At the TASK on r2SCAN geometries level, rutile-phase GeO<sub>2</sub> (space group P42/mnm) with 4.17% of the Ge atoms replaced by Ta (1.5×10²¹ cm⁻³) (periodic array of neutral dopants, at the undoped r2SCAN lattice, no spin-orbit coupling) (remark: not checked against measurements) shows a calculated average position of the spin-majority impurity-derived gap band with respect to the valence band top of 3.42 eV, a calculated minimum energy E<sub>min</sub> of the impurity-derived majority-spin gap states (vs. VBM) of 3.40 eV, a calculated majority-spin in-gap impurity band maximum above the valence band edge of 3.44 eV, an occupied fraction of the impurity-derived majority-spin gap states of 100 %, a fraction of the majority-spin in-gap impurity band localized on Ta of 77 % and a proportion of the impurity-induced majority-spin gap states on the tantalum atom's nearest neighbours of 4 %. At the TASK on r2SCAN+rVV10 geometries level, 2H-MoTe<sub>2</sub>:Re (P63/mmc, [Re] = 2.6×10²⁰ cm⁻³, 2% of Mo sites) (bulk layered crystal, periodic array of neutral dopants, at the undoped r2SCAN+rVV10 lattice, site symmetry mm2, no spin-orbit coupling) (remark: not checked against measurements; another form is close in energy, and other methods may prefer it) shows a calculated average position of the spin-majority impurity-derived gap band with respect to the valence band top of 0.58 eV, a calculated minimum energy E<sub>min</sub> of the impurity-derived majority-spin gap states (vs. VBM) of 0.56 eV, a calculated majority-spin in-gap impurity band maximum above the valence band edge of 0.60 eV, an occupied fraction of the impurity-derived majority-spin gap states of 100 %, a fraction of the majority-spin in-gap impurity band localized on Re of 26 % and a proportion of the impurity-induced majority-spin gap states on the rhenium atom's nearest neighbours of 10 %. At the TASK on r2SCAN geometries level, 3C-SiC (space group F-43m) with 1.56% of the Si atoms replaced by Cd (7.6×10²⁰ cm⁻³) (periodic array of neutral dopants, at the undoped r2SCAN lattice, no spin-orbit coupling) (remark: not checked against measurements; the valence band edge is ill-defined) shows a calculated average position of the spin-majority impurity-derived gap band with respect to the valence band top of 0.18 eV, a calculated minimum energy E<sub>min</sub> of the impurity-derived majority-spin gap states (vs. VBM) of 0.07 eV, a calculated majority-spin in-gap impurity band maximum above the valence band edge of 0.27 eV, an occupied fraction of the impurity-derived majority-spin gap states of 100 %, a fraction of the majority-spin in-gap impurity band localized on Cd of 14 % and a proportion of the impurity-induced majority-spin gap states on the cadmium atom's nearest neighbours of 32 %. According to TASK on r2SCAN geometries, heavily oxygen-doped 4H-SiC (P6_3mc) with 1.56% silicon-site substitution (7.6×10²⁰ cm⁻³) (periodic array of neutral dopants, site beside 4 C (hexagonal), at the undoped r2SCAN lattice, site symmetry m, no spin-orbit coupling) (remark: not checked against measurements; another form is close in energy, and other methods may prefer it) has a calculated average position of the spin-majority impurity-derived gap band with respect to the valence band top of 0.45 eV, a calculated minimum energy E<sub>min</sub> of the impurity-derived majority-spin gap states (vs. VBM) of 0.39 eV, a calculated majority-spin in-gap impurity band maximum above the valence band edge of 0.56 eV, an occupied fraction of the impurity-derived majority-spin gap states of 100 %, a fraction of the majority-spin in-gap impurity band localized on O of 22 % and a proportion of the impurity-induced majority-spin gap states on the oxygen atom's nearest neighbours of 42 %. At the r2SCAN level, bulk GaN (P63mc) in which tin occupies 2.78% of the nitrogen positions (impurity density 1.2×10²¹ cm⁻³) (periodic array of neutral dopants, at the undoped r2SCAN lattice, no spin-orbit coupling) (remark: not checked against measurements) shows a calculated average position of the spin-majority impurity-derived gap band with respect to the valence band top of 1.31 eV, a calculated minimum energy E<sub>min</sub> of the impurity-derived majority-spin gap states (vs. VBM) of 0.88 eV, a calculated majority-spin in-gap impurity band maximum above the valence band edge of 1.73 eV, an occupied fraction of the impurity-derived majority-spin gap states of 100 %, a fraction of the majority-spin in-gap impurity band localized on Sn of 34 % and a proportion of the impurity-induced majority-spin gap states on the tin atom's nearest neighbours of 23 %. According to HSE06 on r2SCAN geometries, ZnO (P63mc) with Mn on 6.25% of the Zn sites (2.6×10²¹ cm⁻³) (periodic array of neutral dopants, at the undoped r2SCAN lattice, no spin-orbit coupling) (remark: not checked against measurements; the valence band edge is ill-defined) has a calculated average position of the spin-majority impurity-derived gap band with respect to the valence band top of 0.61 eV, a calculated minimum energy E<sub>min</sub> of the impurity-derived majority-spin gap states (vs. VBM) of 0.38 eV, a calculated majority-spin in-gap impurity band maximum above the valence band edge of 0.93 eV, an occupied fraction of the impurity-derived majority-spin gap states of 100 %, a fraction of the majority-spin in-gap impurity band localized on Mn of 58 % and a proportion of the impurity-induced majority-spin gap states on the manganese atom's nearest neighbours of 30 %. At the TASK on r2SCAN+rVV10 geometries level, 2H-WS<sub>2</sub> (P63/mmc) with 6.25% of the S atoms replaced by F (2.3×10²¹ cm⁻³) (bulk layered crystal, periodic array of neutral dopants, at the undoped r2SCAN+rVV10 lattice, site symmetry m, no spin-orbit coupling) (remark: not checked against measurements; another form is close in energy, and other methods may prefer it) shows a calculated average position of the spin-majority impurity-derived gap band with respect to the valence band top of 0.24 eV, a calculated minimum energy E<sub>min</sub> of the impurity-derived majority-spin gap states (vs. VBM) of 0.08 eV, a calculated majority-spin in-gap impurity band maximum above the valence band edge of 0.36 eV, an occupied fraction of the impurity-derived majority-spin gap states of 100 %, a fraction of the majority-spin in-gap impurity band localized on F of 7 % and a proportion of the impurity-induced majority-spin gap states on the fluorine atom's nearest neighbours of 74 %. According to TASK on r2SCAN geometries, Fd-3m diamond containing 2.8×10²¹ cm⁻³ of substitutional In (1.56% of all C sites) (periodic array of neutral dopants, at the undoped r2SCAN lattice, no spin-orbit coupling) (remark: not checked against measurements; its carriers are neither clearly free nor bound; the valence band edge is ill-defined) has a calculated average position of the spin-majority impurity-derived gap band with respect to the valence band top of 0.59 eV, a calculated minimum energy E<sub>min</sub> of the impurity-derived majority-spin gap states (vs. VBM) of 0.38 eV, a calculated majority-spin in-gap impurity band maximum above the valence band edge of 0.96 eV, an occupied fraction of the impurity-derived majority-spin gap states of 98 %, a fraction of the majority-spin in-gap impurity band localized on In of 23 % and a proportion of the impurity-induced majority-spin gap states on the indium atom's nearest neighbours of 33 %.